Formula, Symmetry, System, Functional, Remark, Result
wurtzite AlN, P63mc, "Os on Al's site, charge -1, spin 1, about C3v symmetry, nucleus: Al with 4 N at 1.87 to 1.93 Å, 3.27 Å from the atom with the most spin, mean of 3 alike", DD-PBE0 on HSE06 geometries, -, quadrupole coupling eQVzz/h of ²⁷Al 4.86 MHz; net spin on the atom (in its Voronoi cell) 0.004 electrons
α-Al₂O₃, R3̄c, "Ca_Al–Ge_Al complex, charge -1, spin 1/2, about C3 symmetry, nucleus: Al with 6 O at 1.82 to 1.99 Å, 2.83 Å from the atom with the most spin, mean of 3 alike", HSE06 hybrid DFT, this charge is never the stable one, quadrupole coupling eQVzz/h of ²⁷Al 3.59 MHz; field-gradient asymmetry η 0.54; net spin on the atom (in its Voronoi cell) -0.001 electrons; net p spin on the atom (in its PAW sphere) -0.001 electrons